Calculated properties

Task: estimate the OFR2 result for Zn2CdBe3Te6 in #156.
Answer: hole conductivity effective mass (directional harmonic mean) 0.402 m_e

Task: estimate the DFT-HSE06 result for Ga2InAgBa in #44 (remark: doubtful: it includes the strain energy of another functional's geometry).
Answer: formation energy per atom -0.39 eV atom⁻¹

Task: estimate the PET-MAD-S 1.6 (machine-learned potential) result for IrNaS2 in #160.
Answer: K_0 73 GPa

Task: estimate the DFT-r2SCAN result for AlAg6 in #12 (remark: without LO-TO splitting).
Answer: maximum zone-center phonon frequency (no LO-TO splitting) 199 cm-1